Calculated properties

| Formula | Case | Theory | Remark | Mean energy of the minority-spin Ge p level in the valence band (above the valence band edge) [eV] | Bottom of the minority-spin Ge p level in the valence band (above the valence band edge) [eV] | Top of the minority-spin Ge p level in the valence band (above the valence band edge) [eV] | Filling of the minority-spin Ge p level in the valence band [%] | Share on Ge of the minority-spin Ge p level in the valence band [%] |
|---|---|---|---|---|---|---|---|---|
| InAlP2 (P-4m2) with Ge on 6.25% of the P sites (1.4×10²¹ cm⁻³) | ordered alloy, periodic array of neutral dopants, at the undoped r2SCAN lattice, no spin-orbit coupling | DFT (r2SCAN) | not checked against measurements | -0.560 | -1.02 | -0.20 | 95 | 27 |